Computed values

crystal; symmetry; case; functional; result
Na2ScRuO6; P4/mmm; P4/mmm order with 33% unlike pairs; OFR2; "density of states within about 0.4 eV of the Fermi level 0.585 states/eV per atom; spin polarisation near the Fermi level 14.44 %; largest spin moment on one atom 0.216 μB"
Pb4Ge7C5; Pm; same cell size and shape as Sn4Ge7C5; HSE06; density of states within about 0.4 eV of the Fermi level 0.197 states/eV per atom
intermetallic TiNbW2Al12; Pmmm; +1% strain applied along the [100] axis; HSE06; density of states within about 0.4 eV of the Fermi level 0.247 states/eV per atom
SnGeC4; P3m1; -; r2SCAN+SOC; density of states within about 0.4 eV of the Fermi level 0.214 states/eV per atom